formula & symmetry & case & method & remark & result \\
\hline
a-InGaZnO (In:Ga:Zn = 4:1:1) & - & In atom (bonded to 6 O; 2.79 Å from the defect) at interstitial H (charge +1; as a hydroxyl; nearest metals Ga at 2.7 Å, Ga at 2.7 Å, In at 2.8 Å, In at 2.8 Å and In at 3.0 Å) & HSE06 on r2SCAN geometries & such values missed their lab check, which had only other elements; a learned potential made the glass & ¹¹⁵In C_Q 248 MHz \\
reaction Ir(MeCp)(cod)* + O* → Ir(cyclo[C(CH2)CHCHCHCH])(cod)* + OH* on Ir(111) & - & cod: 1,5-cyclooctadiene & harmonic transition-state theory on rev-vdW-DF2 & this method missed its lab check on barriers; an adsorbate's ring lies on the surface, and has nearly left its metal & log10 of the reverse rate constant in s⁻¹ at 300 °C, per site at unit coverages -17.1 \\
cleavage of SiCl$_4$* into SiCl$_3$* and Cl* on the (111) face of Ni/Si-terminated NiSi predosed with 0.6 iPr-dad per square nanometre & - & 1.54 nm² cell, iPr-dad: 1,4-diisopropyl-1,4-diazabutadiene & r2SCAN+rVV10//rev-vdW-DF2 & the same calculation in rev-vdW-DF2 missed its lab check on clean surfaces' barriers; the saddle is mainly another motion than the bond's breaking & E$_{TS}$ − E$_{IS}$, with the adsorbed reactant as initial state 0.45 eV; transition-state energy relative to the gas-phase reactant -0.06 eV \\
a-InGaZnO (In:Ga:Zn = 2:1:3) & - & Zn atom (bonded to 4 O; 3.98 Å from the defect) at an O vacancy (charge 0; the missing O was bonded to 3 In and 1 Zn; nearest metals Zn at 1.9 Å, In at 1.9 Å, In at 2.1 Å, In at 2.3 Å and Ga at 3.3 Å) & r²SCAN & such values missed their lab check; a learned potential made the glass & ⁶⁷Zn NQCC (C_Q) 20.4 MHz; η$_Q$ 0.73 \\
clean bixbyite In$_2$O$_3$(111) surface & - & Cl atom (bonded to 2 In of the surface) of reacted TaCl5 (split into Cl4Ta (on In and O) and Cl (on In)), θ = 0.56 nm⁻² & PBEsol ΔSCF on r2SCAN+rVV10 geometries & its lab check passed, but had no case like this; other products may be lower & binding energy E$_b$ of the chlorine 2p3/2 level with respect to the vacuum level of the surface without adsorbates (calibrated to one measured line) 203.44 eV \\
Mg on the Si site at the (131) twin boundary in C54 TiSi$_2$ & - & Si-site substitution at a distance of 0.4 Å from the boundary plane, 0.73 nm² per solute atom, lattice parameters ordered a < b < c & r²SCAN & not checked against measurements & energy change on moving the solute from a substitutional site in bulk TiSi$_2$ to the segregation site -0.42 eV \\
amorphous Ga-Zn mixed oxide with a molar Ga-to-Zn ratio of 1:1 & - & O atom (bonded to 2 Ga and 1 Zn; 3.15 Å from the defect) at an O vacancy (charge +2; the missing O was bonded to 2 Ga and 1 Zn; nearest metals Zn at 1.6 Å, Ga at 2.2 Å, Ga at 2.6 Å, Zn at 3.2 Å and Ga at 3.3 Å) & r²SCAN & such values missed their lab check; a learned potential made the glass; includes a lasting rearrangement of the glass & nuclear quadrupole coupling constant C_Q of ¹⁷O 4.72 MHz; η$_Q$ 0.42 \\
bare Au(111) & - & ordered monolayer of the carboxylic acid C12H24O2 (R-COOH → RCOO* + ½ H2, R = undecyl), 4.58 molecules per nm², 1 per cell & BEEF-vdW on rev-vdW-DF2 geometries & this kind of calculation missed its lab check; such changes were mostly too negative; without the herringbone reconstruction & ΔWF upon coating -0.54 eV \\
4H-SiC & P63mc & Cl on C's site next to vanadium (V, which isn't a vacancy) on Si's site, 4H polytype, charge 0, spin 1, on the quasi-cubic site of C and the quasi-cubic site of Si, about Cs symmetry, nucleus: V with 4 C at 1.98 to 2.46 Å and 1 Cl at 2.35 Å, part of the defect and with the most spin & r2SCAN on HSE06 geometries & not checked against measurements & ⁵¹V quadrupolar coupling constant -4.73 MHz \\
freestanding Hf$_{0.5}$Zr$_{0.5}$O$_2$ membrane with (111) faces and 5 cation layers, derived from the centrosymmetric Pbcn polymorph & - & bare slab biaxially strained by +1.5%, Hf and Zr on alternating cation planes, indices based on a 4.9 × 5.7 × 5.2 Å unit cell & r2SCAN+rVV10 & not checked against measurements; it may have no barrier to the lower form; only metastable & surface energy (mean of both faces, relative to the equally strained crystal) 1.61 J m-2; energy difference ΔE relative to the undeformed monoclinic (P21/c) bulk crystal 646.9 meV per cation; relative energy (vs. this slab's lowest-energy structure found) 83 meV per cation; magnitude of the vacuum potential step across the slab 0.12 eV \\
reaction CuI* → Cu* + I* on Al-terminated θ-CuAl$_2$(001) precovered with 15.7 Al per nm² & - & surface cell area 1.46 nm² & r2SCAN+rVV10//rev-vdW-DF2 & this method puts whole depositions too far uphill; the surface itself rearranges; it may split as it lands; an adsorbed state may be short-lived & reaction energy E$_{rxn}$, non-interacting separate adsorbates -0.09 eV \\
amorphous In-Ga oxide (In:Ga = 1:2) & - & O atom (bonded to 1 In and 2 Ga; 3.85 Å from the defect) at an O vacancy (charge +2; the missing O was bonded to 1 In and 2 Ga; nearest metals Ga at 1.7 Å, Ga at 2.0 Å, In at 2.5 Å, Ga at 3.0 Å and Ga at 3.0 Å) & r²SCAN & not checked against measurements; a learned potential made the glass; without the cell's charged background, about 0.2 eV higher per unit of positive charge; with the core hole its sign may differ & O 1s binding energy shift in the initial-state approximation, relative to the O mean in the pristine film -0.68 eV; initial-state chemical shift of the O 1s XPS binding energy from the same atom's defect-free value -0.12 eV \\
the gas-phase ligand exchange RuCl4 + GeH4 → RuHCl3 + GeH3Cl & - & - & PBE0-D3(BJ)//ωB97X-D3(BJ) & not checked against measurements; a ground state's spin is unsure & H(products) − H(reactants) at 298 K -45.8 kJ mol⁻¹ \\
reaction MoH2Cp2* → MoHCp2* + H* on Mo(321) precovered with 1.8 (Cp) per nm² & - & surface cell area 1.67 nm² & r2SCAN+rVV10//rev-vdW-DF2 & the same calculation in rev-vdW-DF2 missed its lab check on clean surfaces' barriers; an adsorbate's ring lies on the surface, and has nearly left its metal; an adsorbed state may be short-lived; it may split as it lands & E$_{TS}$ − E$_{IS}$, with the adsorbed reactant as initial state 0.01 eV \\
monoclinic HfO$_2$ & P2$_1$/c, No. 14 & nearest-neighbor S$_\text{O}$–Sn$_\text{Hf}$ pair, charge -1, spin 1/2, on the O site with 3 Hf at a mean 2.08 Å, about C1 symmetry, nucleus: O with 3 Hf at 2.09 to 2.24 Å and 1 Sn at 2.13 Å, 2.13 Å from the atom with the most spin & HSE & this charge is never the stable one & smallest-magnitude principal value of the ¹⁷O hyperfine tensor -77.6 MHz; ¹⁷O principal hyperfine coupling constant (middle by magnitude) -77.9 MHz; oxygen-17 hyperfine interaction tensor eigenvalue farthest from zero -105 MHz; core contribution to the ¹⁷O Fermi contact term 6.06 MHz \\
wurtzite GaN & P6$_3$mc, No. 186 & nearest-neighbor Mg$_\text{Ga}$–Zn$_\text{Ga}$ pair, charge 0, spin 1, about Cs symmetry, nucleus: Ga with 4 N at 1.94 to 1.95 Å, 4.91 Å from the atom with the most spin, mean of 2 alike & PBEsol on HSE06 geometries & probably depends on the cell's size; not a gapped ground state in this method; the isotropic part lacks core polarization & ⁶⁹Ga isotropic hyperfine coupling -14.2 MHz; anisotropic part (A∥ − a$_{iso}$)/2 of the ⁶⁹Ga hyperfine interaction 1.00 MHz \\